Relaxed structures from a DFT study of these cases:
- an N dangling bond (backed by three Ga) with O in place of the N near the interface of Si3N4 on the polar faces of GaN
- an N dangling bond (backed by three Ga) near the interface of Si3N4 on the polar faces of GaN

They can include metastable forms and reference structures, such as a clean host or a free molecule. Learned potentials proposed many of the starting structures, and made any amorphous part.

A periodic cell (Ga75H20N145OSi50), relaxed in r2SCAN:
291
Lattice="11.4786 0 0 -0.4415 11.4701 0 -0.2932 -0.2245 23.9293" pbc="T T T"
H 7.245 10.302 0.021
N 10.162 1.229 0.444
N 0.045 6.651 0.544
N 9.186 4.409 0.688
N 1.691 0.42 0.84
N 6.989 1.964 0.799
N 3.834 2.72 0.84
N 0.763 3.567 0.837
N 6.13 4.983 0.766
N 10.557 9.632 0.787
N 4.283 11.078 0.781
N 3.052 5.798 0.864
N 8.296 7.36 0.926
N 5.24 8.085 0.892
O 2.16 8.867 0.989
N 7.417 10.403 1.01
Ga 8.737 2.498 1.251
Ga 10.129 7.841 1.349
Ga 9.235 10.97 1.315
Ga 6.523 0.27 1.445
Ga 0.406 1.675 1.357
Ga 5.69 3.173 1.409
Ga 10.954 4.88 1.42
Ga 4.751 6.263 1.417
Ga 1.781 7.043 1.375
Ga 0.841 10.186 1.412
Ga 3.372 0.906 1.458
Ga 2.581 4.099 1.462
Ga 7.845 5.562 1.46
Ga 3.907 9.341 1.507
Ga 6.986 8.616 1.556
N 0.356 1.743 3.335
N 8.795 2.505 3.268
N 10.966 4.835 3.339
N 10.103 7.849 3.311
N 9.218 10.938 3.295
N 6.529 0.198 3.399
N 3.472 0.95 3.407
N 5.653 3.262 3.369
N 2.57 4.006 3.405
N 7.873 5.551 3.38
N 4.813 6.318 3.386
N 1.688 7.087 3.361
N 3.912 9.367 3.425
N 0.807 10.131 3.379
N 6.998 8.613 3.46
Ga 1.68 0.456 3.998
Ga 10.091 1.238 3.99
Ga 7.011 1.997 3.959
Ga 3.899 2.738 4.028
Ga 0.802 3.512 3.997
Ga 9.209 4.268 3.982
Ga 6.1 5.031 4.021
Ga 3.022 5.808 3.989
Ga -0.056 6.603 4.021
Ga 8.348 7.337 4.016
Ga 2.119 8.863 4.019
Ga 10.524 9.648 3.983
Ga 7.453 10.428 4.005
Ga 5.228 8.084 4.064
Ga 4.343 11.161 4.062
N 7.006 1.988 5.93
N 9.213 4.276 5.933
N 10.525 9.648 5.941
N 1.686 0.46 5.967
N 10.092 1.224 5.955
N 3.9 2.745 5.979
N 0.808 3.512 5.953
N 6.113 5.033 5.962
N 3.021 5.806 5.952
N -0.07 6.584 5.966
N 8.341 7.346 5.957
N 5.225 8.096 5.996
N 2.127 8.877 5.971
N 7.452 10.415 5.957
N 4.341 11.162 6.004
Ga 6.559 0.21 6.601
Ga 3.445 0.968 6.626
Ga 0.377 1.734 6.627
Ga 8.761 2.493 6.586
Ga 5.672 3.244 6.593
Ga 2.575 4.024 6.603
Ga 10.978 4.789 6.593
Ga 7.883 5.554 6.565
Ga 4.783 6.3 6.604
Ga 1.71 7.087 6.596
Ga 10.1 7.878 6.605
Ga 7.003 8.626 6.579
Ga 3.892 9.372 6.614
Ga 0.807 10.152 6.623
Ga 9.213 10.913 6.612
N 8.758 2.497 8.539
N 5.666 3.237 8.544
N 10.991 4.79 8.544
N 7.879 5.566 8.501
N 4.787 6.289 8.549
N 1.716 7.089 8.537
N 6.996 8.628 8.522
N 6.547 0.195 8.562
N 3.444 0.968 8.58
N 0.387 1.729 8.599
N 2.576 4.019 8.56
N 10.108 7.905 8.553
N 3.891 9.357 8.553
N 0.815 10.149 8.594
N 9.213 10.91 8.572
Ga 9.204 4.301 9.13
Ga -0.055 6.601 9.141
Ga 8.333 7.355 9.124
Ga 5.233 8.083 9.143
Ga 10.085 1.228 9.198
Ga 6.992 1.979 9.19
Ga 3.897 2.752 9.22
Ga 0.832 3.515 9.245
Ga 6.128 5.017 9.159
Ga 3.012 5.801 9.202
Ga 2.133 8.86 9.225
Ga 7.443 10.398 9.191
Ga 4.317 11.142 9.178
Ga 1.706 0.443 9.286
Ga 10.545 9.681 9.287
N 8.344 7.377 11.038
N 10.063 1.243 11.138
N 9.197 4.34 11.053
N 6.141 4.984 11.11
N 3.005 5.801 11.147
N -0.059 6.635 11.06
N 5.245 8.047 11.078
N 4.277 11.093 11.114
N 6.993 1.96 11.158
N 3.896 2.757 11.174
N 0.827 3.527 11.242
N 2.146 8.832 11.181
N 7.429 10.394 11.158
N 1.717 0.428 11.268
N 10.554 9.743 11.319
Ga 6.476 0.155 11.717
Ga 8.773 2.564 11.7
Ga 10.96 4.867 11.656
Ga 7.871 5.622 11.718
Ga 4.797 6.251 11.707
Ga 10.092 7.897 11.734
Ga 6.998 8.587 11.705
Ga 5.668 3.217 11.778
Ga 1.675 7.05 11.819
Ga 3.932 9.282 11.753
Ga 3.49 0.964 11.866
Ga 0.35 1.711 11.856
Ga 2.603 4.052 11.927
Ga 9.127 11 11.871
Ga 0.929 10.103 12.013
H 3.764 1.117 13.446
H 0.206 1.518 13.393
N 6.103 -0.012 13.548
N 8.946 2.947 13.552
N 10.794 5.197 13.587
N 8.082 5.773 13.634
N 5.013 6.098 13.603
N 9.998 7.817 13.631
N 6.984 8.279 13.595
N 1.403 7.122 13.741
N 4.06 8.677 13.745
N 2.952 4.27 13.801
N 9.027 -0.013 13.933
N 5.58 3.129 13.866
H -0.014 4.532 14.006
N 1.568 9.81 13.96
H 6.552 3.379 14.088
Si 9.15 4.569 14.084
H 4.264 9.614 14.127
Si 8.402 7.416 14.151
Si 5.497 7.605 14.196
Si -0.217 6.833 14.267
Si 4.558 4.644 14.357
H 0.447 2.655 14.452
Si 2.385 8.331 14.483
H 9.326 10.96 14.483
Si 5.599 1.32 14.576
Si 6.961 11.164 14.619
Si 8.836 1.708 14.711
N 0.551 3.394 15.153
N 7.257 1.365 15.279
Si 2.176 3.898 15.269
Si 0.895 10.592 15.253
N 1.521 0.799 15.506
N 10.67 10.637 15.678
N 3.369 2.729 15.849
N 9.203 4.322 15.75
N 4.657 0.448 15.905
N 10.097 1.829 15.909
N 5.695 7.64 15.908
N 8.47 7.851 15.858
N 6.591 10.164 15.928
N -0.386 6.782 16.016
N 4.711 4.823 16.088
Si 10.614 3.453 16.175
N 2.805 8.034 16.171
Si -0.103 0.798 16.283
Si 3.021 1.167 16.281
H 9.044 5.111 16.363
N 1.955 5.246 16.399
Si 7.04 8.579 16.445
Si 9.807 7.577 16.901
Si 4.376 7.918 16.903
N 1.29 10.021 16.895
Si 5.273 10.855 16.92
Si 4.541 3.331 16.982
H 6.426 2.051 17.063
Si 3.45 5.383 17.205
Si 0.502 5.744 17.154
Si -0.362 10.19 17.3
N 4.25 9.568 17.532
N 11.074 4.2 17.615
Si 2.511 9.159 17.604
N 5.7 2.352 17.72
H 6.812 6.038 17.843
N 2.596 1.342 17.93
N 10.305 8.908 17.942
N -0.143 0.309 18.005
N 9.399 6.427 18.092
N 4.066 6.688 18.102
N 6.86 0.111 18.172
N 3.5 3.99 18.2
N 7.089 8.757 18.157
H 2.054 0.6 18.345
H 8.747 2.129 18.647
N 0.607 6.737 18.588
Si 7.929 5.983 18.799
Si 2.673 2.721 18.94
Si 7.376 10.351 18.883
N 9.644 2.196 19.122
Si 10.063 3.878 19.054
Si 5.922 1.266 19.151
N 8.356 4.417 19.339
N 2.107 8.841 19.334
Si 10.364 0.676 19.42
Si 10.57 6.505 19.378
N 8.981 10.663 19.506
Si 10.112 9.288 19.646
Si 6.504 8.115 19.723
Si 4.278 6.268 19.827
Si 1.608 7.258 19.941
N 4.985 -0.066 19.95
N 1.296 3.019 19.965
N 3.807 2.293 20.133
N 10.928 4.968 20.079
N 5.429 4.893 20.172
N 2.568 5.848 20.27
N 7.5 6.851 20.254
N 9.896 7.765 20.319
N 4.896 7.915 20.274
N 6.642 9.746 20.32
N 6.402 2.467 20.371
Si 7.116 4.031 20.439
N 2.142 0.311 20.509
Si 1.126 4.646 20.613
N -0.026 9.88 20.599
Si 1.719 10.055 20.585
Si 3.777 0.727 20.801
Si 4.896 3.358 20.758
Si 4.784 9.733 20.801
N 10.989 0.93 21.137
Si 1.131 1.59 21.055
H -0.386 10.692 21.118
N 0.703 7.354 21.544
Si 8.697 7.367 21.476
H 0.181 8.23 21.521
N 3.146 9.882 21.659
Si 7.259 10.088 21.921
N 8.363 0.28 22.149
N 7.366 4.298 22.178
N 0.777 4.825 22.325
N 8.206 8.741 22.328
N 4.52 3.63 22.418
N 9.554 6.025 22.371
N 5.529 10.14 22.409
H 7.561 0.822 22.493
N 4.076 0.929 22.481
Si 9.803 1.255 22.498
N 1.673 2.294 22.541
N 10.121 3.03 22.523
H 5.495 6.118 22.566
Si -0.15 6.242 22.646
Si 8.973 4.396 22.839
Si 5.787 4.72 22.944
Si 3.428 2.399 23.046
Si 0.381 3.349 23.043
Si 4.039 10.81 22.956
H 10.207 9.397 23.694
H 7.952 7.291 23.844
H 4.979 7.917 23.801

A periodic cell (Ga75H20N145OSi50, charge +2), relaxed in r2SCAN:
291
Lattice="11.4786 0 0 -0.4415 11.4701 0 -0.2932 -0.2245 23.9293" pbc="T T T"
H 7.241 10.295 0.017
N 10.162 1.228 0.439
N 0.042 6.652 0.539
N 9.184 4.406 0.684
N 6.986 1.962 0.792
N 3.835 2.72 0.836
N 0.76 3.567 0.835
N 6.127 4.982 0.761
N 10.555 9.631 0.779
N 4.28 11.078 0.777
N 1.689 0.428 0.875
N 3.046 5.797 0.898
N 8.293 7.357 0.923
N 5.239 8.085 0.885
O 2.158 8.867 0.974
N 7.415 10.401 1.005
Ga 8.734 2.497 1.256
Ga 9.232 10.967 1.317
Ga 6.527 0.267 1.449
Ga 0.387 1.686 1.368
Ga 5.692 3.174 1.413
Ga 10.948 4.879 1.424
Ga 4.767 6.269 1.418
Ga 1.764 7.056 1.384
Ga 10.121 7.843 1.351
Ga 0.835 10.172 1.411
Ga 3.388 0.909 1.467
Ga 2.572 4.078 1.47
Ga 7.845 5.561 1.462
Ga 3.907 9.34 1.507
Ga 6.985 8.615 1.559
N 0.355 1.742 3.334
N 8.793 2.504 3.264
N 10.964 4.834 3.338
N 10.103 7.848 3.307
N 9.217 10.937 3.291
N 6.529 0.197 3.396
N 3.47 0.95 3.407
N 5.652 3.26 3.366
N 2.568 4.008 3.403
N 7.871 5.549 3.377
N 4.808 6.316 3.378
N 1.688 7.086 3.357
N 3.91 9.367 3.42
N 0.808 10.133 3.371
N 6.996 8.611 3.458
Ga 1.678 0.456 4.004
Ga 10.086 1.235 3.992
Ga 7.011 1.995 3.964
Ga 3.901 2.738 4.032
Ga 0.798 3.513 4.002
Ga 9.206 4.267 3.983
Ga 6.101 5.029 4.022
Ga 3.021 5.808 3.997
Ga -0.061 6.602 4.023
Ga 8.347 7.335 4.017
Ga 2.12 8.865 4.02
Ga 10.521 9.648 3.983
Ga 7.452 10.426 4.006
Ga 5.227 8.085 4.064
Ga 4.344 11.159 4.063
N 7.005 1.987 5.929
N 9.213 4.274 5.931
N 10.526 9.648 5.936
N 1.686 0.459 5.966
N 10.092 1.224 5.952
N 3.899 2.744 5.978
N 0.808 3.51 5.952
N 6.112 5.033 5.96
N 3.02 5.805 5.952
N -0.069 6.583 5.964
N 8.341 7.344 5.955
N 5.224 8.094 5.992
N 2.126 8.876 5.968
N 7.452 10.414 5.955
N 4.34 11.162 6.001
Ga 6.559 0.208 6.599
Ga 3.445 0.966 6.626
Ga 0.376 1.732 6.627
Ga 8.762 2.492 6.585
Ga 5.673 3.244 6.593
Ga 2.574 4.024 6.604
Ga 10.977 4.788 6.591
Ga 7.883 5.553 6.562
Ga 4.783 6.299 6.604
Ga 1.709 7.087 6.596
Ga 10.099 7.878 6.602
Ga 7.003 8.625 6.576
Ga 3.892 9.37 6.611
Ga 0.806 10.151 6.623
Ga 9.213 10.912 6.608
N 8.759 2.496 8.537
N 5.666 3.236 8.545
N 10.992 4.789 8.543
N 7.88 5.565 8.499
N 1.717 7.087 8.537
N 6.997 8.626 8.518
N 6.548 0.193 8.56
N 3.445 0.968 8.58
N 0.389 1.728 8.599
N 2.577 4.018 8.563
N 4.787 6.287 8.55
N 10.108 7.903 8.55
N 3.891 9.356 8.551
N 0.817 10.15 8.594
N 9.215 10.91 8.568
Ga 9.204 4.299 9.124
Ga -0.055 6.6 9.135
Ga 8.334 7.354 9.117
Ga 5.235 8.083 9.136
Ga 10.086 1.227 9.194
Ga 6.995 1.977 9.183
Ga 3.898 2.75 9.214
Ga 0.831 3.513 9.24
Ga 6.13 5.017 9.152
Ga 3.013 5.8 9.196
Ga 2.133 8.859 9.218
Ga 7.445 10.396 9.181
Ga 4.319 11.141 9.17
Ga 1.707 0.444 9.284
Ga 10.545 9.679 9.277
N 8.346 7.375 11.035
N 10.067 1.243 11.136
N 9.198 4.338 11.051
N 6.144 4.984 11.108
N -0.059 6.633 11.058
N 5.248 8.044 11.077
N 4.279 11.091 11.11
N 6.995 1.956 11.156
N 3.899 2.755 11.179
N 0.83 3.527 11.244
N 3.009 5.798 11.152
N 2.146 8.829 11.179
N 7.434 10.39 11.15
N 1.723 0.43 11.276
N 10.556 9.74 11.315
Ga 10.959 4.866 11.646
Ga 6.482 0.148 11.7
Ga 8.776 2.561 11.693
Ga 7.875 5.622 11.705
Ga 4.803 6.25 11.695
Ga 10.092 7.897 11.723
Ga 7.001 8.587 11.696
Ga 3.933 9.28 11.738
Ga 5.676 3.216 11.761
Ga 1.674 7.049 11.805
Ga 3.498 0.959 11.858
Ga 0.35 1.711 11.856
Ga 2.606 4.046 11.905
Ga 9.13 10.998 11.857
Ga 0.925 10.102 11.994
H 3.821 1.131 13.45
H 0.205 1.534 13.397
N 6.11 -0.032 13.535
N 8.937 2.947 13.55
N 10.786 5.196 13.583
N 8.076 5.776 13.631
N 5.015 6.093 13.603
N 9.997 7.81 13.626
N 6.982 8.282 13.593
N 1.41 7.103 13.742
N 4.058 8.669 13.743
N 2.971 4.267 13.818
N 9.03 -0.016 13.928
N 5.587 3.125 13.872
H -0.025 4.527 13.995
N 1.559 9.791 13.957
H 6.564 3.361 14.084
Si 9.144 4.566 14.079
Si 8.398 7.419 14.148
H 4.263 9.61 14.117
Si 5.497 7.612 14.193
Si -0.222 6.824 14.263
H 0.448 2.666 14.449
Si 4.596 4.635 14.366
Si 5.598 1.305 14.541
Si 2.388 8.325 14.474
H 9.331 10.957 14.472
Si 6.967 11.153 14.606
Si 8.833 1.701 14.701
N 0.545 3.403 15.156
Si 0.888 10.582 15.246
N 7.25 1.353 15.264
Si 2.155 3.923 15.287
N 1.52 0.792 15.493
N 10.666 10.635 15.675
N 9.197 4.328 15.75
N 4.653 0.462 15.89
N 10.092 1.831 15.906
N 3.339 2.753 15.862
N 5.696 7.635 15.907
N 8.471 7.851 15.858
N 6.587 10.161 15.922
N -0.385 6.783 16.015
N 4.728 4.821 16.096
Si 10.602 3.454 16.175
N 2.81 8.03 16.171
Si -0.109 0.796 16.273
Si 3.018 1.163 16.259
H 9.035 5.121 16.356
N 1.959 5.262 16.41
Si 7.04 8.577 16.441
Si 9.807 7.578 16.898
Si 4.382 7.918 16.903
N 1.286 10.017 16.889
Si 5.277 10.865 16.906
Si 4.553 3.335 16.983
H 6.429 2.045 17.058
Si 3.46 5.39 17.209
Si 0.493 5.748 17.155
Si -0.365 10.191 17.295
N 4.241 9.577 17.513
N 11.074 4.203 17.616
Si 2.505 9.16 17.601
N 5.693 2.333 17.711
H 6.816 6.036 17.842
N 2.592 1.344 17.913
N 10.305 8.908 17.942
N -0.139 0.31 18.001
N 9.406 6.433 18.1
N 4.073 6.692 18.105
N 6.853 0.109 18.167
N 3.502 3.986 18.193
N 7.087 8.758 18.154
H 1.991 0.623 18.288
H 8.748 2.131 18.646
N 0.608 6.737 18.591
Si 7.934 5.98 18.796
Si 2.674 2.712 18.937
Si 7.374 10.352 18.879
N 9.646 2.197 19.12
Si 10.066 3.875 19.054
Si 5.914 1.257 19.153
N 8.365 4.419 19.342
N 2.11 8.838 19.329
Si 10.366 0.679 19.418
Si 10.576 6.505 19.384
N 8.981 10.667 19.499
Si 10.109 9.298 19.638
Si 6.51 8.122 19.72
Si 4.287 6.271 19.83
N 4.986 -0.079 19.948
Si 1.614 7.257 19.934
N 1.309 3.017 19.971
N 3.828 2.28 20.107
N 10.945 4.967 20.078
N 5.435 4.892 20.158
N 2.575 5.849 20.269
N 7.513 6.859 20.252
N 9.892 7.769 20.324
N 4.904 7.914 20.273
N 6.647 9.749 20.32
N 6.406 2.465 20.357
Si 7.126 4.025 20.439
N 2.142 0.31 20.494
Si 1.143 4.644 20.618
N -0.027 9.874 20.599
Si 1.721 10.053 20.578
Si 3.777 0.72 20.794
Si 4.899 3.357 20.751
Si 4.787 9.728 20.804
N 10.989 0.924 21.134
Si 1.128 1.582 21.054
H -0.391 10.68 21.127
N 0.683 7.346 21.525
Si 8.694 7.366 21.492
H 0.186 8.237 21.522
N 3.142 9.878 21.656
Si 7.259 10.093 21.923
N 8.36 0.283 22.146
N 7.364 4.295 22.174
N 0.785 4.823 22.327
N 8.204 8.743 22.33
N 4.515 3.628 22.407
N 9.555 6.018 22.364
N 5.527 10.139 22.405
H 7.561 0.821 22.506
N 4.074 0.926 22.472
Si 9.802 1.252 22.5
N 1.67 2.281 22.543
N 10.123 3.029 22.515
H 5.487 6.112 22.555
Si -0.155 6.235 22.652
Si 8.97 4.389 22.841
Si 5.786 4.717 22.942
Si 3.43 2.395 23.045
Si 0.376 3.343 23.043
Si 4.039 10.808 22.958
H 10.202 9.395 23.687
H 7.943 7.288 23.842
H 4.982 7.918 23.794

A periodic cell (Ga75H20N145OSi50, charge +1, net moment 1 μB), relaxed in r2SCAN:
291
Lattice="11.4786 0 0 -0.4415 11.4701 0 -0.2932 -0.2245 23.9293" pbc="T T T"
H 7.24 10.299 0.02
N 10.161 1.23 0.442
N 0.043 6.652 0.542
N 9.185 4.409 0.686
N 1.69 0.422 0.84
N 6.987 1.964 0.794
N 3.833 2.721 0.839
N 0.762 3.568 0.835
N 6.128 4.983 0.766
N 10.555 9.632 0.785
N 4.281 11.08 0.779
N 3.048 5.798 0.891
N 8.293 7.359 0.925
N 5.238 8.085 0.89
O 2.159 8.867 0.984
N 7.415 10.403 1.008
Ga 8.734 2.497 1.252
Ga 10.125 7.843 1.349
Ga 9.233 10.969 1.314
Ga 6.523 0.271 1.446
Ga 0.402 1.674 1.358
Ga 5.69 3.172 1.412
Ga 10.951 4.878 1.421
Ga 4.761 6.267 1.419
Ga 1.769 7.053 1.381
Ga 0.838 10.186 1.41
Ga 3.371 0.906 1.46
Ga 2.575 4.085 1.468
Ga 7.845 5.562 1.462
Ga 3.906 9.343 1.506
Ga 6.985 8.616 1.557
N 0.355 1.742 3.334
N 8.793 2.504 3.267
N 10.964 4.833 3.339
N 10.101 7.847 3.31
N 9.216 10.937 3.293
N 6.528 0.196 3.398
N 3.47 0.949 3.407
N 5.651 3.26 3.369
N 2.568 4.005 3.406
N 7.871 5.549 3.38
N 4.809 6.316 3.384
N 1.687 7.085 3.361
N 3.91 9.366 3.423
N 0.806 10.13 3.376
N 6.996 8.611 3.46
Ga 1.678 0.455 3.997
Ga 10.089 1.236 3.989
Ga 7.01 1.995 3.959
Ga 3.899 2.735 4.03
Ga 0.799 3.509 3.998
Ga 9.207 4.266 3.981
Ga 6.099 5.028 4.022
Ga 3.02 5.806 3.993
Ga -0.06 6.601 4.021
Ga 8.346 7.335 4.016
Ga 2.118 8.864 4.019
Ga 10.523 9.647 3.981
Ga 7.451 10.427 4.004
Ga 5.226 8.084 4.063
Ga 4.342 11.16 4.061
N 7.004 1.985 5.931
N 9.212 4.273 5.933
N 10.524 9.645 5.939
N 1.685 0.457 5.966
N 10.091 1.222 5.953
N 3.898 2.742 5.98
N 0.807 3.509 5.954
N 6.111 5.031 5.963
N 3.019 5.803 5.954
N -0.07 6.581 5.966
N 8.34 7.342 5.957
N 5.223 8.092 5.995
N 2.126 8.873 5.971
N 7.45 10.412 5.956
N 4.339 11.159 6.003
Ga 6.557 0.207 6.598
Ga 3.443 0.964 6.624
Ga 0.375 1.73 6.624
Ga 8.761 2.49 6.583
Ga 5.671 3.241 6.592
Ga 2.573 4.021 6.602
Ga 10.976 4.786 6.591
Ga 7.881 5.551 6.562
Ga 4.781 6.297 6.604
Ga 1.709 7.084 6.595
Ga 10.098 7.876 6.601
Ga 7.001 8.623 6.576
Ga 3.89 9.369 6.611
Ga 0.805 10.149 6.619
Ga 9.212 10.91 6.608
N 8.757 2.493 8.538
N 5.665 3.233 8.547
N 10.99 4.787 8.545
N 7.877 5.562 8.501
N 1.716 7.083 8.54
N 6.994 8.623 8.52
N 6.546 0.191 8.561
N 3.443 0.963 8.581
N 0.387 1.725 8.599
N 2.575 4.014 8.565
N 4.785 6.284 8.553
N 10.106 7.9 8.552
N 3.889 9.353 8.553
N 0.815 10.145 8.593
N 9.213 10.907 8.569
Ga 9.202 4.297 9.125
Ga -0.057 6.597 9.137
Ga 8.332 7.351 9.119
Ga 5.232 8.08 9.138
Ga 10.084 1.224 9.194
Ga 6.993 1.974 9.184
Ga 3.896 2.745 9.213
Ga 0.828 3.51 9.239
Ga 6.127 5.014 9.155
Ga 3.01 5.795 9.199
Ga 2.131 8.856 9.219
Ga 7.443 10.393 9.183
Ga 4.317 11.137 9.173
Ga 1.703 0.439 9.282
Ga 10.543 9.676 9.278
N 8.343 7.372 11.036
N 10.064 1.239 11.136
N 9.196 4.335 11.051
N 6.141 4.98 11.113
N -0.061 6.63 11.059
N 5.244 8.04 11.078
N 4.277 11.087 11.112
N 6.993 1.954 11.156
N 3.897 2.748 11.179
N 0.827 3.523 11.245
N 3.004 5.792 11.158
N 2.144 8.825 11.18
N 7.431 10.388 11.153
N 1.716 0.423 11.271
N 10.553 9.737 11.315
Ga 10.955 4.865 11.65
Ga 6.479 0.146 11.706
Ga 8.774 2.559 11.695
Ga 7.873 5.62 11.712
Ga 4.8 6.248 11.7
Ga 10.089 7.894 11.727
Ga 6.998 8.583 11.698
Ga 3.93 9.277 11.745
Ga 5.673 3.212 11.762
Ga 1.67 7.047 11.812
Ga 3.49 0.95 11.863
Ga 0.348 1.705 11.855
Ga 2.605 4.036 11.897
Ga 9.129 10.994 11.861
Ga 0.923 10.097 12.001
H 3.77 1.113 13.444
H 0.206 1.533 13.396
N 6.116 -0.022 13.541
N 8.938 2.946 13.55
N 10.781 5.196 13.584
N 8.069 5.772 13.635
N 5 6.096 13.607
N 9.995 7.813 13.628
N 6.98 8.277 13.592
N 1.411 7.094 13.746
N 4.055 8.67 13.744
N 2.98 4.246 13.828
N 9.037 -0.019 13.929
N 5.59 3.123 13.882
H -0.03 4.529 13.998
N 1.556 9.788 13.958
H 6.57 3.362 14.081
Si 9.139 4.567 14.082
H 4.258 9.609 14.122
Si 8.398 7.415 14.15
Si 5.494 7.613 14.197
Si -0.226 6.827 14.266
Si 4.608 4.638 14.378
H 0.452 2.671 14.45
Si 2.385 8.321 14.485
H 9.338 10.955 14.476
Si 5.627 1.309 14.564
Si 6.974 11.152 14.611
Si 8.844 1.7 14.703
N 0.543 3.412 15.153
Si 0.893 10.585 15.249
N 7.268 1.354 15.276
Si 2.144 3.937 15.305
N 1.527 0.798 15.491
N 10.671 10.641 15.677
N 9.193 4.325 15.752
N 4.66 0.476 15.89
N 10.102 1.834 15.904
N 3.332 2.771 15.869
N 5.694 7.64 15.907
N 8.469 7.853 15.857
N 6.589 10.163 15.925
N -0.389 6.785 16.015
N 4.732 4.828 16.101
Si 10.601 3.46 16.179
N 2.807 8.032 16.174
Si -0.102 0.799 16.278
Si 3.025 1.167 16.257
H 9.032 5.117 16.36
N 1.957 5.273 16.412
Si 7.04 8.578 16.447
Si 9.804 7.582 16.902
Si 4.379 7.93 16.904
N 1.291 10.025 16.891
Si 5.279 10.866 16.917
Si 4.565 3.347 16.996
H 6.439 2.056 17.064
Si 3.457 5.401 17.214
Si 0.49 5.758 17.163
Si -0.361 10.194 17.3
N 4.246 9.584 17.518
N 11.076 4.209 17.614
Si 2.51 9.165 17.604
N 5.707 2.352 17.717
H 6.817 6.04 17.842
N 2.602 1.355 17.909
N 10.305 8.913 17.94
N -0.133 0.316 18.001
N 9.402 6.432 18.095
N 4.077 6.699 18.106
N 6.86 0.117 18.168
N 3.5 3.99 18.189
N 7.087 8.761 18.157
H 1.998 0.634 18.28
N 0.604 6.747 18.592
H 8.742 2.136 18.659
Si 7.931 5.987 18.801
Si 2.675 2.719 18.943
Si 7.377 10.355 18.882
N 9.649 2.202 19.114
Si 10.064 3.883 19.056
Si 5.923 1.266 19.159
N 8.36 4.421 19.34
N 2.111 8.845 19.331
Si 10.367 0.682 19.419
Si 10.569 6.512 19.385
N 8.984 10.671 19.498
Si 10.112 9.294 19.646
Si 6.508 8.121 19.727
Si 4.285 6.279 19.836
N 4.988 -0.066 19.947
Si 1.609 7.264 19.942
N 1.303 3.023 19.962
N 3.823 2.291 20.115
N 10.935 4.972 20.079
N 5.428 4.894 20.162
N 2.571 5.852 20.262
N 7.501 6.854 20.255
N 9.894 7.772 20.322
N 4.899 7.922 20.277
N 6.646 9.752 20.32
N 6.407 2.47 20.369
Si 7.122 4.033 20.442
N 2.143 0.32 20.491
Si 1.131 4.65 20.615
N -0.023 9.885 20.595
Si 1.721 10.062 20.578
Si 3.779 0.726 20.797
Si 4.901 3.36 20.759
Si 4.786 9.737 20.804
N 10.99 0.933 21.133
Si 1.131 1.592 21.053
H -0.384 10.694 21.117
N 0.703 7.355 21.54
Si 8.696 7.372 21.481
H 0.186 8.235 21.52
N 3.145 9.891 21.654
Si 7.259 10.095 21.923
N 8.362 0.286 22.145
N 7.365 4.302 22.178
N 0.783 4.829 22.327
N 8.204 8.746 22.328
N 4.516 3.634 22.415
N 9.555 6.027 22.368
N 5.528 10.145 22.407
H 7.562 0.827 22.495
N 4.075 0.934 22.475
Si 9.803 1.257 22.499
N 1.674 2.296 22.537
N 10.123 3.034 22.52
H 5.49 6.117 22.563
Si -0.151 6.244 22.647
Si 8.973 4.398 22.84
Si 5.787 4.721 22.946
Si 3.427 2.4 23.047
Si 0.38 3.35 23.042
Si 4.038 10.814 22.957
H 10.204 9.396 23.692
H 7.947 7.289 23.843
H 4.979 7.918 23.799
